DFT-PBEsol predicts that Hf2TaNbGe2 in Immm (+1.5% [001]/[010] shear strain) has a density of states within about 0.2 eV of the Fermi level of 0.453 states/eV per atom, an energy relative to the unstrained cell of 1.005 meV/atom and a shear stress of 1.200 GPa.
DFT-r2SCAN gives NbZn2Al3 in P4/mmm a density of states within about 0.2 eV of the Fermi level of 0.322 states/eV per atom, a Drude plasma energy (mean over directions) of 6.060 eV, a Drude plasma energy (in the basal plane) of 6.176 eV, a Drude plasma energy (along c) of 5.821 eV, a resistivity times mean free path, ρλ (mean over directions) of 11.82 10⁻¹⁶ Ω m² and a resistivity times mean free path, ρλ (in the basal plane) of 11.14 10⁻¹⁶ Ω m².
SCAN+rVV10 gives ZrIrAl in P6_3/mmc a density of states within about 0.2 eV of the Fermi level of 0.429 states/eV per atom.
DFT-r2SCAN gives LiMgLaPd2 in I-4m2 (under uniaxial strain of -0.8% in the [100] direction) a density of states within about 0.2 eV of the Fermi level of 0.463 states/eV per atom, an energy relative to the unstrained cell of 0.278 meV/atom and a uniaxial stress, positive in tension of -0.494 GPa.